Computed values

* orthorhombic Pd2 Y1 Zr1 (#38): PET-MAD-S 1.6 (machine-learned potential) bulk modulus K 102 GPa
* cubic Ba1 Ca1 Ge2 O6 (#225): MACE-MPA-0 (machine-learned potential) bulk modulus K 167 GPa
* orthorhombic Ge1 Li2 (#63): HSE bulk modulus K 38 GPa
* trigonal C1 Hf2 N3 Zr2 (#164): SevenNet-0 (machine-learned potential) bulk modulus K 254 GPa
* trigonal Hg1 S2 Te1 Zn2 (#156): Stillinger-Weber (force field) bulk modulus K 91 GPa
* Ti5W3 (P4/mmm): GGA-PBEsol bulk modulus K 161 GPa
* tetragonal Cd2 Po1 S1 (#122): GGA-PBEsol bulk modulus K 47 GPa
* Hf3ZrTi2N6 (P-6m2): MACE-MPA-0 (machine-learned potential) bulk modulus K 255 GPa
* trigonal K1 Na1 S4 Ta2 (#164): PET-MAD-S 1.6 (machine-learned potential) bulk modulus K 76 GPa
* Sc6IrRu3Tl2 (I4mm): PET-OMat-S (machine-learned potential) bulk modulus K 95 GPa
* Ga2AlAs3 (P-3m1): PET-MAD-S 1.6 (machine-learned potential) bulk modulus K 84 GPa
* cubic ordered ScAl$_{0.5}$Ga$_{0.5}$ (#225): DFT-LDA bulk modulus K 88 GPa
* W2Ru3Al3 (P-6m2): PET-OMat-S (machine-learned potential) bulk modulus K 220 GPa
* rhombohedral Cl6 Ge1 Na2 Sn1 (#146): GGA-PBEsol bulk modulus K 10 GPa
* rhombohedral Al1 As5 Ga2 In2 (#160): GGA-PBEsol bulk modulus K 63 GPa
* ScMg6Y (P4/mmm): PET-MAD-S 1.6 (machine-learned potential) bulk modulus K 41 GPa
* cubic Co1 Ge1 Hf1 Mn1 (#216): GAM bulk modulus K 190 GPa
* TiMoCN (P31m): PET-OMAD-S (machine-learned potential) bulk modulus K 263 GPa
* tetragonal Pd1 Rh2 Zr1 (#123): HSE bulk modulus K 219 GPa
* RuNiCuGa (F-43m): HISS bulk modulus K 210 GPa
* tetragonal Pd4 Ru2 Sc3 Zr3 (#139): r²SCAN bulk modulus K 146 GPa
* Pd2InGa (Fm-3m): GGA-PBEsol bulk modulus K 143 GPa
* AuRh3 (P-6m2): PET-OMat-S (machine-learned potential) bulk modulus K 197 GPa
* La3N2 (R-3m): HSE06+D3(BJ) bulk modulus K 65 GPa
* monoclinic Al1 In1 O8 V2 (#12): PET-OMAD-S (machine-learned potential) bulk modulus K 94 GPa
* cubic potassium hexafluorotantalate(V) (#225): SevenNet-l3i5 (machine-learned potential) bulk modulus K 17 GPa
* BaSrSe2O6 (R-3): MACE-MPA-0+D3(BJ) (machine-learned potential) bulk modulus K 50 GPa
* In2GaAl3Sb6 (P3m1): PET-OMat-S (machine-learned potential) bulk modulus K 43 GPa
* monoclinic Al2 Ni1 S4 (#12): r²SCAN+rVV10 bulk modulus K 45 GPa
* monoclinic Nb1 O6 Sb1 Sr1 (#8): MACE-MPA-0+D3(BJ) (machine-learned potential) bulk modulus K 87 GPa
* cubic Ba1 In2 O4 (#227): GGA-PBEsol bulk modulus K 117 GPa
* Zn6Se2TeS3 (P1): SevenNet-0+D3(BJ) (machine-learned potential) bulk modulus K 65 GPa